First-principles data

detailed balance with unit sticking on rev-vdW-DF2 run on SiI3CH3 adsorbed on Mo/Si-terminated tetragonal MoSi2(110) (remark: this method missed its lab check on binding energies) finished: log₁₀ of the desorption rate coefficient in s⁻¹ at 200 °C = -12.6, log₁₀ of the desorption rate coefficient in s⁻¹ at 300 °C = -7.4, log₁₀ of the desorption rate coefficient in s⁻¹ at 400 °C = -3.7
detailed balance with unit sticking on r²SCAN+rVV10//rev-vdW-DF2 run on adsorbed HCOOH on Rh(111) (remark: the same calculation in rev-vdW-DF2 missed its lab check on binding energies; some starts fell apart, so it may be short-lived; the slab's lower magnetic state isn't used) finished: log₁₀ of the desorption rate coefficient in s⁻¹ at 200 °C = 6.9, log₁₀ of the desorption rate coefficient in s⁻¹ at 300 °C = 8.5, log₁₀ of the desorption rate coefficient in s⁻¹ at 400 °C = 9.6
detailed balance with unit sticking on rev-vdW-DF2 run on Al(CH3)2Cl adsorbed on Al/Ni-terminated NiAl(110) (remark: this method missed its lab check on binding energies) finished: log₁₀ of the desorption rate coefficient in s⁻¹ at 200 °C = 5.7, log₁₀ of the desorption rate coefficient in s⁻¹ at 300 °C = 7.7, log₁₀ of the desorption rate coefficient in s⁻¹ at 400 °C = 9.0
detailed balance with unit sticking on r²SCAN+rVV10//rev-vdW-DF2 run on SiH4 adsorbed on Mo(110) (remark: the same calculation in rev-vdW-DF2 missed its lab check on binding energies; some starts fell apart, so it may be short-lived) finished: log₁₀ of the desorption rate coefficient in s⁻¹ at 200 °C = -13.8, log₁₀ of the desorption rate coefficient in s⁻¹ at 300 °C = -8.7, log₁₀ of the desorption rate coefficient in s⁻¹ at 400 °C = -5.1
detailed balance with unit sticking on rev-vdW-DF2 run on adsorbed HF on Ir(211) (remark: this method missed its lab check on binding energies) finished: log₁₀ of the desorption rate coefficient in s⁻¹ at 200 °C = 11.3, log₁₀ of the desorption rate coefficient in s⁻¹ at 300 °C = 11.7, log₁₀ of the desorption rate coefficient in s⁻¹ at 400 °C = 12.0
detailed balance with unit sticking on RPBE//rev-vdW-DF2 run on Al(CH3)Cl2 on Al-terminated γ-TiAl(110) (remark: the same calculation in rev-vdW-DF2 missed its lab check on binding energies) finished: log₁₀ of the desorption rate coefficient in s⁻¹ at 200 °C = 7.7, log₁₀ of the desorption rate coefficient in s⁻¹ at 300 °C = 9.3, log₁₀ of the desorption rate coefficient in s⁻¹ at 400 °C = 10.4
detailed balance with unit sticking on optB88-vdW//rev-vdW-DF2 run on SiH3OCH(CH3)2 on the Si-terminated C49-TiSi2(021) surface (a < c < b) (remark: the same calculation in rev-vdW-DF2 missed its lab check on binding energies) finished: log₁₀ of the desorption rate coefficient in s⁻¹ at 200 °C = 10.8, log₁₀ of the desorption rate coefficient in s⁻¹ at 300 °C = 11.8, log₁₀ of the desorption rate coefficient in s⁻¹ at 400 °C = 12.5
detailed balance with unit sticking on optB88-vdW//rev-vdW-DF2 run on NH3 adsorbed on W(110) (remark: the same calculation in rev-vdW-DF2 missed its lab check on binding energies) finished: log₁₀ of the desorption rate coefficient in s⁻¹ at 200 °C = 3.6, log₁₀ of the desorption rate coefficient in s⁻¹ at 300 °C = 5.6, log₁₀ of the desorption rate coefficient in s⁻¹ at 400 °C = 7.0
detailed balance with unit sticking on RPBE//rev-vdW-DF2 run on adsorbed C2H4 on Ru(10-11) (remark: the same calculation in rev-vdW-DF2 missed its lab check on binding energies) finished: log₁₀ of the desorption rate coefficient in s⁻¹ at 200 °C = 8.6, log₁₀ of the desorption rate coefficient in s⁻¹ at 300 °C = 10.1, log₁₀ of the desorption rate coefficient in s⁻¹ at 400 °C = 11.0
detailed balance with unit sticking on optB88-vdW//rev-vdW-DF2 run on NO adsorbed on Co(0001) (remark: the same calculation in rev-vdW-DF2 missed its lab check on binding energies) finished: log₁₀ of the desorption rate coefficient in s⁻¹ at 200 °C = -10.5, log₁₀ of the desorption rate coefficient in s⁻¹ at 300 °C = -5.8, log₁₀ of the desorption rate coefficient in s⁻¹ at 400 °C = -2.5
detailed balance with unit sticking on optB88-vdW//rev-vdW-DF2 run on Cu(hfac)(vtms) adsorbed on Cu(111), hfac: hexafluoroacetylacetonate, vtms: vinyltrimethylsilane, SiC5H12 (remark: the same calculation in rev-vdW-DF2 missed its lab check on binding energies) finished: log₁₀ of the desorption rate coefficient in s⁻¹ at 200 °C = 1.3, log₁₀ of the desorption rate coefficient in s⁻¹ at 300 °C = 4.1, log₁₀ of the desorption rate coefficient in s⁻¹ at 400 °C = 6.0
detailed balance with unit sticking on optB88-vdW//rev-vdW-DF2 run on adsorbed F atom on CoSi(100) with mixed Co–Si termination (remark: the same calculation in rev-vdW-DF2 missed its lab check on binding energies) finished: log₁₀ of the desorption rate coefficient in s⁻¹ at 200 °C = -38.4, log₁₀ of the desorption rate coefficient in s⁻¹ at 300 °C = -29.2, log₁₀ of the desorption rate coefficient in s⁻¹ at 400 °C = -22.7